DFT results

formula, symmetry, case, functional, result
orthorhombic Ti3NbSi2Ge2, "Pmmm, orthorhombic", -, PET-OMat-S (machine-learned potential), lowest optical-branch frequency at the BZ center (negative for an imaginary mode) -44.05 1/cm
rhombohedral NiCo2PtSi8, "R3m, rhombohedral", -, SevenNet-l3i5 (machine-learned potential), G_Hill 28.85 GPa; Young's modulus E in the Hill approximation 81.55 GPa; second-order elastic constant C11 197.3 GPa; second-order elastic constant C12 130.6 GPa; second-order elastic constant C13 137.0 GPa; second-order elastic constant C33 209.6 GPa
orthorhombic ordered CsCl0.25Br0.75, "Cmmm, orthorhombic", (001)-plane biaxial strain: -0.5%, DFT (PBE), electron band mass 0.33 mₑ
monoclinic NbInBa4O8, "C2/m, monoclinic", (100)-plane biaxial strain: +1%, MACE-MPA-0 (machine-learned potential), cell volume per atom 17 Å³/atom
trigonal ZnMg2O3, "P-3m1, trigonal", (0001)-plane biaxial strain: +2.4%, PBE0@PBE, theoretical VBM–CBM gap 5.4 eV
B1 GeC, -, (001)-plane biaxial strain: +3%, DFT (r2SCAN), lowest optical-branch frequency at the BZ center (negative for an imaginary mode) -232.2 1/cm
CoPd, P-6m2, +0.75% uniaxial strain along [0001], EAM (force field), lowest optical-branch frequency at the BZ center (negative for an imaginary mode) 114.5 1/cm
monoclinic SnGe4SeTe4, "Cm, monoclinic", "+2% biaxial strain parallel to (010), zero out-of-plane strain", HSE06@PBE, theoretical VBM–CBM gap 0.7 eV